Simulation summary

[r2SCAN] amorphous In-Zn oxide (In:Zn = 1:2), O atom (bonded to 1 In and 3 Zn; 3.69 Å from the defect) at an O vacancy (charge 0; the missing O was bonded to 2 In and 2 Zn; nearest metals In at 1.8 Å, Zn at 1.8 Å, Zn at 2.5 Å, In at 2.7 Å and Zn at 3.1 Å) (remark: such values missed their lab check; a learned potential made the glass): ¹⁷O quadrupolar coupling constant C_Q = -2.32 MHz, asymmetry parameter η of the electric field gradient tensor = 0.59
[LAK on r2SCAN geometries] amorphous In-Ga-Zn oxide (In:Ga:Zn = 1:3:2), O atom (bonded to 1 In and 2 Zn; 2.63 Å from the defect) at an O vacancy (charge +2; the missing O was bonded to 1 In and 2 Ga; nearest metals Ga at 2.4 Å, In at 2.5 Å, Ga at 2.5 Å, Zn at 2.9 Å and Zn at 3.3 Å) (remark: such values missed their lab check; a learned potential made the glass): ¹⁷O quadrupolar coupling constant C_Q = 4.18 MHz